Computed values

formula	space group	case	method	remark	result
double perovskite Ca2MnWO6	-	-	r2SCAN+U	-	calculated band gap Eg 2.3 eV
zircon-type HfSiO4	-	B(Si)-Si(Hf)	HSE	the host may rearrange around B_Si–Si_Hf(+2)	metastable (+/2+) defect level above the top of the valence band 0.51 eV; metastable (+/2+) defect level below the bottom of the conduction band 6.73 eV
Mg1 O6 Sr2 Te1	C2/m	(3 1 -1)-oriented surface, top layer O, then O, from the bulk band edges	HSE	-	ionisation energy 7.6 eV
sapphire (Al2O3)	-	C(Al)-Vac(O)	r²SCAN	C_Al–v_O(-1) can rearrange into a lower defect; C_Al–v_O can rearrange into a lower defect	association energy for C(Al)′ + Vac(O)^{×} → (C(Al)–Vac(O))′ (isolated defects minus complex) 2.88 eV
La2O2Se	P-3m1	(0001) surface, ending in O over La	r²SCAN	-	calculated surface gap 2.76 eV
Bi1 Lu1 O3	C2/c	Sn(Bi) defect	HSE	-	(-/+) defect level above the top of the valence band 2.53 eV; (-/+) defect level below the bottom of the conduction band 1.57 eV
Mg2 Te3 Zn1	Cc	Fe(Mg) defect, on the 4a site, fractional coordinates 0, 0.08, 0	r2SCAN+rVV10 with HSE06 band edges	further charges may be stable	(0/+) defect level above the top of the valence band 0.68 eV; (0/+) defect level below the bottom of the conduction band 2.25 eV; (-/0) defect level above the top of the valence band 2.16 eV; (-/0) defect level below the bottom of the conduction band 0.77 eV
MAB phase Mn2AlB2	Cmmm	(0 1 0)-oriented surface, top layer half a layer of Al, then Mn	r²SCAN	-	Al surface-atom displacement along the outward normal, referenced to the slab center -0.01 Å
Hg2 Mg1 Te3	Cc	-	r2SCAN+rVV10	-	heat of formation -0.4 eV per atom
Mn2 Pr1 Si2	I4/mmm	(1 0 3)-oriented surface, top layer Mn, then Si	r²SCAN	-	vacuum work function 3.7 eV
TiTaMoGa	P4mm	(001) surface, ending in Ti over Mo and, on the other side, ending in Ga over Ta	r²SCAN	-	average surface formation energy 1.90 J m-2; directionally averaged mean tensile surface stress f 2.9 N/m
Ge1 Ni1 O3	R-3	(01-12)-oriented surface, top layer O, then O and NiGe	r2SCAN+U	-	O surface-atom displacement along the outward normal, referenced to the slab center -0.02 Å
Au1 In1 S1	P21/c	Ba(Au) defect	r2SCAN with HSE06 band edges	further charges may be stable	(0/+) defect level above the top of the valence band 1.37 eV; (0/+) defect level below the bottom of the conduction band 0.02 eV
Ni3 Si5 Y2	Ibam	neutral Vac(Ni) defect, 4a position, fractional coordinates 0, 0, 0.25, nickel-rich environment	r²SCAN	-	defect formation enthalpy ΔHf 2.1 eV
wurtzite GaN	P63mc	Si(Ga)-Vac(N)	HSE	Si_Ga–v_N(+4) may not be converged	(2+/4+) defect level above the top of the valence band 0.37 eV; (2+/4+) defect level below the bottom of the conduction band 2.83 eV
Al4 Ba1 O7	Pnma	Ba(i) defect	r2SCAN with HSE06 band edges	further charges may be stable	ZPL energy for hole capture by the +1 charge state 5.16 eV; reorganization energy for hole capture by the q = +1 defect 0.78 eV; mean phonon energy Eph for capture of a hole by the +1 charge state 58 meV; classical barrier for nonradiative hole capture in charge state +1 6.19 eV; photoluminescence peak energy for radiative recombination of a valence-band hole with the defect in charge state +1 4.38 eV; emission FWHM at 300 K for hole capture in charge state +1 0.56 eV
kesterite Ag2ZnGeS4	I-4	(110) surface, ending in half a plane of AgZn over S, from the bulk band edges	r²SCAN	-	electron affinity (EA) 4.5 eV
orthorhombic CaSnO3	-	N(O) defect, on the 8d position, fractional coordinates 0.2, 0.55, 0.7	r2SCAN with HSE06 band edges	-	emission FWHM at 300 K for hole capture in charge state -1 0.62 eV
As1 P1 Sn1 Zn1	I212121	Vac(Sn) defect	r2SCAN with HSE06 band edges	-	(0/2+) defect level above the top of the valence band 0.05 eV; (0/2+) defect level below the bottom of the conduction band 1.09 eV
Ca1 Mo1 O3	Pnma	(1 0 0)-oriented surface, top layer 2 O, then Ca	r²SCAN	-	surface energy γ 1.4 J m-2
KNbH2Cl8	P-1	-	r2SCAN+rVV10	-	calculated Eg (direct) 2.70 eV
Gd0.125Y0.875VO4	I41/amd	random alloy	r²SCAN	-	site-averaged size of the atomic-sphere spin moment on gadolinium 6.87 μB
C40 NbSi2	P6222	neutral Nb vacancy, Nb-rich	r²SCAN	-	energy of formation with atoms fixed at their unrelaxed positions 4.51 eV; Δμ_tot 0.0 μB
Al1 Ga1 O3	R32	Cr(Ga) defect, at the allowed chemical potentials that minimize its formation energy	r2SCAN with HSE06 band edges	further charges may be stable	formation energy (EF = Eg/2) -0.03 eV
Hf1 O4 Zr1	Pc	Y(Hf)-Vac(O), ordered alloy structure	r²SCAN	-	association energy for Y(Hf)′ + Vac(O)^{••} → (Y(Hf)–Vac(O))^{•} (isolated defects minus complex) 0.66 eV; association energy for Y(Hf)′ + Vac(O)^{•} → (Y(Hf)–Vac(O))^{×} (isolated defects minus complex) 0.54 eV; association energy for Y(Hf)′ + Vac(O)^{×} → (Y(Hf)–Vac(O))′ (isolated defects minus complex) 0.08 eV; association energy for Y(Hf)′ + Vac(O)′′ → (Y(Hf)–Vac(O))′′′ (isolated defects minus complex) -0.13 eV
As2 Mg2 Sr1	P-3m1	Vac(Mg) defect, at the allowed chemical potentials that minimize its formation energy	r2SCAN+rVV10 with HSE06 band edges	-	formation energy (EF = Eg/2) 1.27 eV
La2RhAl4Ge2	I4/mmm	(101) surface, ending in Al over Ge	r²SCAN	-	Al surface-atom displacement along the outward normal, referenced to the slab center -0.21 Å
Lu4 O12 Zr3	P1	Zr(Lu) defect, on the 1a site, fractional coordinates 0.09, 0.55, 0.25	r2SCAN with HSE06 band edges	further charges may be stable	emission FWHM at 300 K for hole capture in charge state 0 0.60 eV
Mg1 S4 Zn3	P-43m	(1 0 0)-oriented surface, top layer half a layer of Zn, then 2 S, from the bulk band edges	r²SCAN	-	ionisation energy 6.1 eV
K2NiF4-type Ba2RuO4	I4/mmm	(101) surface, ending in half a plane of Ba over O	r²SCAN	-	vacuum work function 1.3 eV
Sc3 Se6 Y1	P21/m	hole self-trapping	r²SCAN	no self-trapped carrier was found	trapping energy 0.00 eV
Ge1 Se2	Ibam	(1 0 0)-oriented surface, top layer Se, then Ge	r2SCAN+rVV10	-	calculated surface gap 1.15 eV